Calculated properties

HSE06 on r2SCAN geometries predicts that an O atom (neighbours Ga at 1.84 Å (which has 3 O), In at 2.21 Å (5 O), In at 2.32 Å (6 O), In at 2.37 Å (5 O); 2.76 Å from the defect) at an O vacancy (charge +1; the missing O was bonded to 3 In and 1 Ga; nearest metals Ga at 1.8 Å, In at 2.3 Å, In at 2.4 Å, In at 3.2 Å and In at 3.7 Å) in amorphous In-Ga oxide (In:Ga = 3:1) (remark: not checked against measurements; a learned potential made the glass; it may ionize in a larger cell; this form is never the stable one in HSE06) has a ¹⁷O isotropic hyperfine coupling constant of -51.6 MHz, a principal ¹⁷O hyperfine coupling constant of smallest magnitude of -43.1 MHz, a principal ¹⁷O hyperfine coupling constant of intermediate magnitude of -43.3 MHz and a ¹⁷O hyperfine principal value (largest in magnitude) of -68.5 MHz.
LAK on r2SCAN geometries gives an O atom (neighbours Ga at 1.85 Å (which has 5 O), Zn at 1.97 Å (5 O), Zn at 1.98 Å (5 O); 2.31 Å from the defect) with the most spin in its sphere at interstitial H (charge 0; as H on metal; nearest metals Zn at 1.8 Å, Zn at 1.8 Å, Zn at 2.8 Å, Ga at 3.1 Å and Ga at 3.1 Å) in low-density amorphous InGaZnO4 (5.53 g/cm³) (remark: a learned potential made the glass; the structure isn't a minimum in HSE06; this form is never the stable one in HSE06) a ¹⁷O isotropic hyperfine coupling constant of -49.0 MHz, a principal ¹⁷O hyperfine coupling constant of smallest magnitude of -11.0 MHz, a principal ¹⁷O hyperfine coupling constant of intermediate magnitude of -12.0 MHz and a ¹⁷O hyperfine principal value (largest in magnitude) of -123 MHz.